| crystal | symmetry | case | functional | computed band-gap energy [eV] |
|---|---|---|---|---|
| Ag2ClBr(11-20) surface | R-3m | 6.1-Å-thick slab | GLLB-SC | 2.26 |